First-principles data

Task: estimate the r2SCAN ΔSCF result for an O atom (of a hydroxyl; neighbours Ga at 1.87 Å (which has 4 O), Zn at 2.02 Å (4 O); H at 0.970 Å; 0.97 Å from the defect) at interstitial H (charge +1; as a hydroxyl; nearest metals Ga at 2.5 Å, Zn at 2.5 Å, Zn at 2.6 Å, In at 2.8 Å and Ga at 3.0 Å) in amorphous oxide with a metal composition of In:Ga:Zn = 1:2:1 (remark: a learned potential made the glass; without the cell's charged background, about 0.2 eV higher per unit of positive charge).
Answer: oxygen 1s core-level binding energy minus its mean value in the film without defects 1.55 eV

Task: estimate the r2SCAN ΔSCF result for a C-on-Si antisite defect adjacent to Sc at the Si position in 4H-SiC (4H polytype, charge -1, on the Si site with 4 C at 1.88 to 1.89 Å, atom: C with 3 Si at 1.82 to 1.83 Å and 1 Sc at 2.12 Å, 2.1 Å from the defect) (remark: such values missed their lab check).
Answer: C 1s core-level shift relative to the same site in the perfect crystal -1.42 eV, C 1s binding energy minus its site-averaged value in the defect-free lattice -1.45 eV, C 1s initial-state CLS vs. the equivalent site in defect-free bulk -1.37 eV and final-state relaxation contribution to the C 1s BE shift from the perfect-lattice value at the same site -0.05 eV

Q: What does rev-vdW-DF2 give for adsorbed SiClF₃ on the silicon-terminated (210) surface of HfSi (indexed with b < c < a) (remark: this method missed its lab check on binding energies)?
A: The harmonic ΔG_ads at 200 °C, 10 Pa is 0.75 eV, the harmonic ΔG_ads at 300 °C, 10 Pa is 0.99 eV and the harmonic ΔG_ads at 400 °C, 10 Pa is 1.22 eV.

Q: What does RPBE on rescaled r2SCAN geometries give for an additional O atom in a-Ru₅₀Zr₅₀ (single periodic cell, energetically preferred site, surrounded by Zr at 2.08, 2.08, 2.15, 2.40, 2.47 Å, static energies without ZPE) (remark: not checked against measurements; a learned potential made the glass)?
A: The energy change per atom on dissolving from triplet O₂ gas into the most stable site is -4.11 eV.

Q: What does optB88-vdW on rev-vdW-DF2 geometries give for an ordered monolayer of the amine C6H7N (R-NH2 → RNH2*, R = phenyl) on bare ZrN(100) (3.18 molecules per nm², 1 per cell) (remark: this kind of calculation missed its lab check; such changes were mostly too negative; noisy by about 0.05 eV)?
A: The change in work function after coating (Δφ) is -0.48 eV.

Q: What does HSE06 give for Mg at the Si position adjacent to a Si-on-N antisite defect in beta-Si₃N₄ (N site in a shell of 3 Si, mean radius 1.73 Å, charge states +1 and 0 with net moments of 0 μB and 1 μB respectively) (remark: such barriers missed their lab check, and real ones can be far lower)?
A: The height of the crossing point above the initial-state minimum in the configuration coordinate diagram, electron capture at q = +1 is 1.08 eV, the electron capture barrier from Marcus theory (initial charge state +1) is 0.80 eV, the classical barrier to hole trapping by the defect in charge state 0, from configuration-coordinate curves is 1.59 eV and the Marcus barrier height for hole trapping at the defect with charge 0 is 1.08 eV.

Q: What does r2SCAN on r2SCAN+rVV10 geometries give for an unsupported 6-cation-layer (100) slab cleaved from ferroelectric o-ZrO₂ (Pca21) (polar axis c, 1×2 cell, bare, doped with 1 N for O and 1 F for O per 51 Å² cell, dopants in the second cation layer) (remark: the same calculation in r2SCAN+rVV10 missed its lab check; the doped film is only metastable; the doped film is only metastable with the dopants in the middle)?
A: The segregation energy relative to the middle of the film (negative if favorable) is -0.103 eV per N.

Task: estimate the detailed balance with unit sticking on RPBE//rev-vdW-DF2 result for SiCl2F2 adsorbed on Si/Ti-terminated Ti5Si3(0001) (remark: the same calculation in rev-vdW-DF2 missed its lab check on binding energies; the program warned about an electronic state).
Answer: log10 of the desorption rate constant in s⁻¹ at 200 °C 7.2, log10 of the desorption rate constant in s⁻¹ at 300 °C 8.9 and log10 of the desorption rate constant in s⁻¹ at 400 °C 10.0

Q: What does optB88-vdW//rev-vdW-DF2 give for the elementary step SiH₂I₂* → SiHI₂* + H* on δ-phase Ni₂Si(100) in the b < a < c axis setting (Ni termination) with I pre-adsorbed at 5.7 per nm² (1.05 nm² of surface per periodic cell) (remark: the same calculation in rev-vdW-DF2 missed its lab check on clean surfaces' barriers)?
A: The reverse barrier referenced to the products adsorbed separately is 0.55 eV, the saddle-point energy with respect to the gaseous reactant is -0.79 eV and the transition-state energy relative to that on the clean surface, both referenced to the gas phase is 1.49 eV.

Task: estimate the r2SCAN+rVV10 result for an N atom (in FN; bonded to F, and to Si and Ge of the surface) of reacted NF3 (split into FN (on Ge and Si), F (on Si) and F (on Ge)) on (100)-oriented Si₀.₅Ge₀.₅ with a bare surface (tilted dimers, p(2×2) superstructure) (at a coverage of 0.82/nm²) (remark: one random arrangement of the alloy; other products may be lower).
Answer: d(N–F) 1.48 Å, d(N–Si_surf) 1.76 Å, d(N–Ge_surf) 1.88 Å and vertical position with respect to the top non-H surface atom prior to adsorption 0.4 Å

Q: What does PW6B95-D3(BJ)//ωB97X-D3(BJ) give for the gas-phase ligand exchange Sc(Me-amd)Cp2 + AlH3 → ScHCp2 + AlH2(Me-amd) (Me-amd: N,N'-dimethylacetamidinate) (remark: not checked against measurements)?
A: The reaction enthalpy ΔHr (298 K) is 0.7 kJ mol⁻¹.

Q: What does DD-PBE0 on HSE06 geometries give for Y at the Hf position adjacent to Y at the Hf position in monoclinic HfO₂ (P2₁/c, #14) (charge -1, spin 1/2, about C1 symmetry, nucleus: O with 3 Hf at 2.05 to 2.16 Å, 2.63 Å from the atom with the most spin) (remark: a lower, rearranged state exists)?
A: The isotropic hyperfine interaction with the oxygen-17 nucleus is -16.3 MHz, the ¹⁷O anisotropic HFCC A_aniso (A∥ = A_iso + 2A_aniso) is -16.6 MHz, the CQ(¹⁷O) is -1.75 MHz and the net spin within the atom's Voronoi cell is 0.098 electrons.

Q: What does ωB97X-D3(BJ) give for the vapor-phase ligand metathesis of SnHCl₃ with SiH₄ giving SnH₂Cl₂ and SiH₃Cl?
A: The r(Sn–H) for the bond formed in the first product is 1.69 Å, the Mayer bond order (MBO) of the newly formed Sn–H bond in the first product is 0.93, the charge on Sn in the first product from Hirshfeld population analysis is 0.52 e, the distance between the newly bonded Si and Cl atoms in the second product is 2.05 Å, the MBO of the newly formed Si–Cl bond in product 2 is 1.13 and the Hirshfeld partial charge q(Si) in the second product is 0.34 e.

Task: estimate the optB88-vdW//rev-vdW-DF2 result for CHNC(CH₃)NC adsorbed on the Al/Ru termination of RuAl(110) (remark: the same calculation in rev-vdW-DF2 missed its lab check).
Answer: formation energy referenced to gas-phase CH₄, NH₃ and H₂ 4.14 eV

Q: What does PBEsol give for hexagonal WC (P6̄m2, #187) (WC-type phase, hydrostatic tensile preload held at 2 GPa, fully relaxed shear on the (0001) plane in the [11̄00] direction, stress and strain zeroed after preloading)?
A: The τ_true at shear strain γ = 1.4% is 4.42 GPa, the τ_true at shear strain γ = 3.5% is 11.0 GPa, the τ_true at shear strain γ = 7% is 21.3 GPa, the τ_true at shear strain γ = 10.5% is 30.1 GPa, the τ_true at shear strain γ = 12.2% is 33.4 GPa and the τ_true at shear strain γ = 14% is 35.6 GPa.

Task: estimate the ωB97M-V//r2SCAN+rVV10 result for the ligand transfer Cl* + Hhfac → hfac* + HCl, which hands hfac to a top Ga atom (originally bonded to 3 N and 2 Cl) on GaN(0001), with three Cl for every four top Ga atoms (1.05 nm² cell) (remark: r2SCAN+rVV10 missed its lab check on barriers; a higher saddle may lie on the way; a lower path may exist; includes a rearrangement after desorption; the polar slab has an unscreened field).
Answer: overall barrier including desorption (largest rise from any state to a later one) 1.09 eV

Task: estimate the rev-vdW-DF2//r2SCAN+rVV10 result for the reaction CH3* + H* → CH4(g) (recombinative desorption) at two bonded surface atoms (Ga-CH3 and N-H) on otherwise clean GaAs(110) (1.35 nm² cell) (remark: not checked against measurements).
Answer: reaction energy to the separated products 0.75 eV, reaction energy to the adsorbed products, before desorption 0.61 eV and E_des (product) 0.15 eV

Q: What does r2SCAN give for Mo on W's site in W (Pm-3n) (the lowest of the inequivalent sites)?
A: The QTAIM atomic charge q(Mo) is 0.24 e, the local magnetic moment on Mo is 0 μ_B, the relaxation volume ΔV_rel is -0.2 Å^3 and the closest Mo-W contact is 2.51 Å.

Q: What does r2SCAN+rVV10 give for wurtzite-structure AlN containing 16.7 at.% gallium and 16.7 at.% yttrium relative to total cations (cell relaxed to zero stress, single Al₃₂Ga₈Y₈N₄₈ SQS, lowest-energy polarization inversion path found with no imposed uniformity, 48 f.u.)?
A: The V/N_cation at the transition state is 23.70 Å^3, the transition-state c/a ratio is 1.616 and the calculated band gap Eg (at the transition state) is 3.01 eV.

Task: estimate the r2SCAN result for scandium and molybdenum co-doped o-HfO₂ (Pbcn), dopant contents 6.25% Sc and 3.12% Mo of cation sites (0 GPa, Hf₂₉Sc₂MoO₆₄ quasirandom supercell, single configuration) (remark: not checked against measurements).
Answer: shortest lattice parameter of the pseudocubic cell 4.894 Å, middle pseudocubic lattice parameter 5.215 Å and largest pseudocubic lattice parameter 5.739 Å

Q: What does transition-state theory on RPBE//r2SCAN+rVV10 give for the ligand transfer F* + SiF2Cl2 → Cl* + SiF3Cl, which hands Cl to a top Si atom (originally bonded to 3 O and 1 F) on alpha-cristobalite SiO₂ (101) surface bearing 4.9 F per square nanometre (simulation cell with a 1.63 nm² cross-section parallel to the surface) (remark: r2SCAN+rVV10 missed its lab check on barriers)?
A: The base-10 logarithm of the forward rate per unoccupied site in s⁻¹, from the gas at 1 Torr, 150 °C is -29.2, the base-10 logarithm of the forward rate per unoccupied site in s⁻¹, from the gas at 1 Torr, 250 °C is -23.6 and the base-10 logarithm of the forward rate per unoccupied site in s⁻¹, from the gas at 1 Torr, 350 °C is -19.7.

Task: estimate the binary-encounter-Bethe (BEB) theory on G0W0 levels//ωB97X-D3(BJ) result for gaseous Ir(iPr-amd)(CO)2 (name: dicarbonyl(N,N'-diisopropylacetamidinato)iridium) (remark: not checked against measurements).
Answer: maximum total EI cross section 40.3 Å² and incident electron energy at maximum ionization cross section 76 eV

Task: estimate the rev-vdW-DF2 result for the band of the C-H stretch of CH3 bonded to C (the lower in wavenumber of 2 such; 2 modes per cell) at the reacting site after the step SiH3(NiPr2) → SiH3* + NiPr2* on clean (110) surface of molybdenum (cell covering 1.1 square nanometres) (remark: the product may have lower forms).
Answer: average interatomic distance in the bonds that stretch 1.110 Å

Q: What does HSE06 on r2SCAN geometries give for an O atom (bonded to 1 In and 2 Ga; to 2 In and 2 Ga without the defect; 2.40 Å from the defect) at an O vacancy (charge +2; the missing O was bonded to 3 In and 1 Ga; nearest metals In at 2.3 Å, In at 2.4 Å, Ga at 2.4 Å, In at 2.5 Å and Ga at 3.7 Å) in amorphous oxide with a metal composition of In:Ga:Zn = 3:2:1 (remark: such values missed their lab check; a learned potential made the glass)?
A: The ¹⁷O quadrupole coupling C_Q (eQV_zz/h) is 3.89 MHz.